OrbMol (a learned potential, on PBE0 structures) gives the oxidative addition of the H3Si–SnH3 bond to CF(OH) a ΔE‡_ins of 82.48 kJ mol⁻¹, a ΔEr of -130.85 kJ mol⁻¹ and a S–T gap of the attacking species of 247.77 kJ mol⁻¹.
PET-MAD (a learned potential) predicts that the oxygen diffusion step along O–Si(IV)–O at the interface between (001) silicon and SiO2 (model B, around site no. 3, where the Si–O–Si angles are 123° and 134°) has a reaction energy of the hop of -0.321 eV and a diffusion barrier of 0.453 eV.
a tunnelling model on r²SCAN (our DFT code, unrelaxed) predicts that sample 2 of the contact of amorphous Ti0.33Si0.67 on silicon with Si replaced by As at plane 2, site 1 (4 Si neighbours) has a log₁₀ of the contact resistance-area product in Ω·cm² of -9.41.
r²SCAN (VASP, relaxed) gives the B_Si defect coordinated to 3 Ge and 1 Si at site 2 in plane 4 of Si0.5Ge0.5/a-Ti0.33(Si,Ge)0.67 junction sample 4 an energy of segregation from the bulk of -0.256 eV, an electron Schottky barrier shift ΔφBn of 0.686 eV and a dopant-induced volume change of -10.1 Å³.
r²SCAN (VASP, relaxed) gives S_i in the a-Ti0.50Si0.50 layer of a contact to Si (site 1, coordination 2 Ti + 3 Si, sample 11) an energy of segregation from the bulk of -2.22 eV, an electron Schottky barrier shift ΔφBn of -0.0526 eV and a dopant-induced volume change of 11.5 Å³.
LDA (CP2K, unrelaxed, basis: double-ζ polarised) gives a Σ27(115) grain boundary in Rh with F for its roomy atom and Cl for its tight atom a specific grain boundary resistance of 0.6391 fΩ m².
LDA (VASP, on a learned potential's structure) gives a (11-22) grain boundary in Ru with S at interstitial site 2 and a vacancy at the expanded site a segregation energy per defect of -2.00 eV and a grain boundary formation energy of 0.245 J/m2.
a tunnelling model on r²SCAN (VASP, relaxed) gives In_i in the a-Ti0.50Si0.50 layer of a contact to Si (site 1, coordination 2 Ti + 8 Si, sample 10) a log₁₀ of the contact resistance-area product in Ω·cm² of -8.49.
a tunnelling model on r²SCAN (our DFT code, unrelaxed) gives sample 4 of the contact of amorphous Ti0.33Si0.67 on silicon with Si replaced by B at plane 3, site 1 (4 Si neighbours) a log₁₀ of the contact resistance-area product in Ω·cm² of -9.44.
r²SCAN (CP2K, on a learned potential's structure, mesh: 2) predicts that gallium diffusion via Si³⁺-O-Si⁴⁺ across site 2 (Si-O-Si bond angle of 125°) in model B of the +4.0%-strained SiO2/Si(001) interface has a defect formation energy relative to the atom in c-Si of 2.75 eV and a reaction energy of the hop of -0.244 eV.
HSE06 (VASP, unrelaxed) predicts that Sn for Ge in plane 1 (site 3, with 3 Ti, 1 Ge and 2 Si as neighbours) at a contact of amorphous Ti0.62(Si,Ge)0.38 on Si0.5Ge0.5, sample 3 has an energy of segregation from the bulk of -0.0882 eV and an electron Schottky barrier shift ΔφBn of 0.00263 eV.
PET-MAD (a learned potential) predicts that oxygen on a monolayer of Al on Zr(0001) has an O adsorption energy at 1/4 ML coverage of -5.60 eV, an O adsorption energy (θ = 1/4 → 1/2 ML) of -5.75 eV, an adsorption energy of oxygen on increasing the coverage from 1/2 to 1 ML of -6.00 eV and a ν⊥(O) at 1/4 ML of 246 cm-1.
r²SCAN (our DFT code, on a learned potential's structure, mesh ang: 32) predicts that a Σ3(112) grain boundary in Mo with S at interstitial site 1 and O at interstitial site 2, in a 3-fold supercell has a segregation energy per defect of -0.685 eV.
ωB97M-V (Psi4, def2-TZVPD) gives the reaction of HF with F2(HO)Si-OCH3 a reaction barrier of 0.479 eV and a reaction energy of -0.268 eV.
kinetic Monte Carlo on r²SCAN (our DFT code) gives oxygen on W(110), after 3 L of O2 at 350 K an O coverage of 0.085 ML.
BEEF-vdW (Quantum ESPRESSO) gives oxygen on Hf(0001) at -2% strain an O adsorption energy at 1/4 ML coverage of -5.81 eV, an O adsorption energy (θ = 1/4 → 1/2 ML) of -5.67 eV, an adsorption energy of oxygen on increasing the coverage from 1/2 to 1 ML of -5.12 eV, a ΔΦ at 1/4 ML of -0.13 eV and a ν⊥(O) at 1/4 ML of 437 cm-1.
PET-MAD (a learned potential) predicts that a (10-11) grain boundary in Ru with C in hole 1 and O in hole 3 has a segregation energy per defect of -0.631 eV, a grain boundary formation energy of -1.14 J/m2 and a GB excess volume of 1.23 Å.
HSE06 (CP2K, on a learned potential's structure, spin orbit: False) gives Sb hopping along Si³⁺-O-Si⁴⁺ at a thick rough Si(001)/SiO2 interface, model E (across 7: Si-O-Si 129°) a defect formation energy relative to the atom in c-Si of 2.17 eV and a diffusion barrier of 1.17 eV.
OrbMol (a learned potential, on PBE0 structures) predicts that the oxidative addition of the H3Si–GeH3 bond to CClBr has a ΔE‡_ins of 6.97 kJ mol⁻¹, a ΔEr of -299.84 kJ mol⁻¹ and a S–T gap of the attacking species of 76.16 kJ mol⁻¹.
r²SCAN gives a Σ = 3 (111) boundary in molybdenum with oxygen occupying interstice 1 (2-fold cell) a segregation energy per defect of -2.65 eV, a grain boundary formation energy of 0.83 J/m2, a GB excess volume of 0.395 Å and a specific grain boundary resistance of 0.7701 fΩ m².
PET-OMATPES (a learned potential) predicts that the 2-fold supercell of a Σ5(210) boundary in cobalt with N occupying interstice 1 and P replacing the tightly packed host atom has a segregation energy per defect of -0.688 eV, a grain boundary formation energy of 0.714 J/m2 and a GB excess volume of 0.686 Å.
LDA (SIESTA, on a learned potential's structure, single-ζ) gives a Σ5(310) grain boundary in Cu, second form a specific grain boundary resistance of 0.1955 fΩ m².
OrbMol (a learned potential, on PBE0 structures) predicts that the oxidative addition of the H3Si–SiH2OH bond to SiH(OH) has a ΔE‡_ins of 13.41 kJ mol⁻¹, a ΔEr of -154.74 kJ mol⁻¹ and a S–T gap of the attacking species of 178.46 kJ mol⁻¹.
r²SCAN (VASP, relaxed) gives S_Ge at the a-Ti0.50(Si,Ge)0.50/Si0.5Ge0.5 interface (layer 1, site 4, neighbors: 1 Ti + 1 Ge + 2 Si, sample 15) an energy of segregation from the bulk of -2.29 eV, an electron Schottky barrier shift ΔφBn of -0.534 eV and a dopant-induced volume change of -5.41 Å³.